DFT results

r2SCAN meta-GGA gives an O vacancy with added 2 H near the interface of SiO2 on the polar faces of 4H-SiC (0.7 Å into the a-SiO2 from interface 2, (000-1) C face of 4H-SiC in contact with SiO2) (remark: one site in one model; this method missed its lab check) a d(C-H), q = 0 of 1.098 angstrom, a harmonic-approximation C-H stretch wavenumber ν̃ at q = 0 of 3025 cm^-1, an anharmonic carbon-hydrogen stretching wavenumber, charge 0 of 2908 cm^-1, a harmonic C-D stretch wavenumber at charge state 0 of 2221 cm^-1 and an anharmonic ν(C-D), q = 0 of 2158 cm^-1.
r2SCAN meta-GGA gives a Si dangling bond (backed by two O and one Si) with added CH3 near the interface of SiO2 on Si(001) (model 2) (in the amorphous SiO2, 0.9 Å away from interface 1) (remark: one site in one model; its depth differs with its charge; this method missed its lab check) a d(C-H), q = 0 of 1.094 angstrom, a harmonic-approximation C-H stretch wavenumber ν̃ at q = 0 of 3060 cm^-1, an anharmonic carbon-hydrogen stretching wavenumber, charge 0 of 2946 cm^-1, a harmonic C-D stretch wavenumber at charge state 0 of 2247 cm^-1 and an anharmonic ν(C-D), q = 0 of 2185 cm^-1.